| crystal | symmetry | case | functional | remark | defect formation enthalpy ΔHf [eV] |
|---|---|---|---|---|---|
| tetragonal Mg3AgIn12 | P4/mmm | neutral N in an interstitial position (N_i), 32 atoms per supercell, pure elements as reference | hybrid DFT (HSE06) | doubtful: it includes the strain energy of another functional's geometry | 1.05 |
| trigonal Ta2WVS8 | P3m1 | neutral S vacancy defect (Va_S) (site 5 of 8), 36 atoms per supercell, pure elements as reference | HSE06+D3(BJ) | doubtful: it includes the strain energy of another functional's geometry | 1.36 |
| tetragonal Rh14CuAl | P4/mmm | neutral Rh vacancy defect (Vac_Rh) (site 3 of 5), 32 atoms per supercell, pure elements as reference | SevenNet-l3i5 (machine-learned potential) | - | 1.18 |
| LaSc2Zn | P4/mmm | neutral La vacancy, 32-atom cell, from the pure elements | hybrid DFT (HSE06) | doubtful: it includes the strain energy of another functional's geometry | 1.57 |
| hexagonal CaMn6As4 | P-6m2 | neutral Mn vacancy defect (Vac_Mn) (11-fold site), 33 atoms per supercell, pure elements as reference | DFT (PBEsol) | not the ground state | 0.96 |
| RuPd5GeSi2 | Amm2 | neutral Ge-on-Pd antisite (site 3 of 3), 36-atom cell, from the pure elements | DFT (r2SCAN) | - | 0.63 |
| hexagonal Zr4InSiC2 | P-6m2 | neutral native C interstitial (C_i), 32 atoms per supercell, pure elements as reference | MACE-MPA-0 (machine-learned potential) | - | 0.73 |
| cubic CaRh2 | Fd-3m | neutral Rh vacancy defect (Vac_Rh), 24-site supercell, μ_Ca at the Ca-rich limit | optB88-vdW | doubtful: it includes the strain energy of another functional's geometry | 0.70 |
| rhombohedral Ni3InSnSe2 | R-3m | neutral Sn-on-In antisite defect (Sn_In), 28 atoms per supercell, pure elements as reference | DFT (r2SCAN) | - | 0.50 |
| Ga2AlN2As | Pm | neutral As-on-Ga antisite (site 1 of 4), 24-atom cell, from the pure elements | AM05 | doubtful: it includes the strain energy of another functional's geometry | 2.55 |
| hexagonal Ti6NiAl2 | P-62m | neutral Ti vacancy defect (Vac_Ti) (13-fold site), 27 atoms per supercell, pure elements as reference | PET-OMat-S (machine-learned potential) | - | 2.47 |
| tetragonal TiTaRu6 | P4/mmm | neutral Ta vacancy defect (Vac_Ta), 32 atoms per supercell, pure elements as reference | N12 | doubtful: it includes the strain energy of another functional's geometry | 4.06 |
| orthorhombic W3ReS4Se4 | Pmm2 | neutral S-on-Se antisite defect (S_Se) (site 2 of 2), 24 atoms per supercell, pure elements as reference | r²SCAN+rVV10 | - | -0.60 |
| La4Cu2O | I4/mmm | neutral La vacancy (next to 1 Cu and 1 O), 35-atom cell, from the pure elements | SevenNet-0 (machine-learned potential) | doubtful: it relaxed to a cell whose proportions differ from the given one's by over 8% | 0.27 |
| monoclinic IrGe2 | C2/m | neutral Ge vacancy defect (Vac_Ge) (site 2 of 3), 36-site supercell, μ_Ge at the Ge-rich limit | PET-OMAD-S (machine-learned potential) | - | 1.73 |
| monoclinic Hg3Zn3SeTe5 | Pm | neutral Hg vacancy defect (Vac_Hg) (site 2 of 3), 24 atoms per supercell, pure elements as reference | r²SCAN+D3(BJ)-ATM+SOC | - | 1.50 |